Computed values

Pt3Ag on top of silica by r2SCAN with HSE06 band edges (remark: a learned potential made the glass; doubtful) => Schottky barrier height for holes 4.808 eV
Zr3Nb on amorphous ZrO2 by r2SCAN with HSE06 band edges (remark: a learned potential made the glass; doubtful) => Schottky barrier height for holes 4.11 eV
CaGa on amorphous SiO2 by r2SCAN with HSE06 band edges (remark: a learned potential made the glass; doubtful) => Schottky barrier height for holes 6.203 eV
largely disordered AgLa on amorphous Al2O3 with 2 O/nm² between them by r2SCAN with HSE06 band edges (remark: a learned potential made the glass; doubtful) => Schottky barrier height for holes 5.198 eV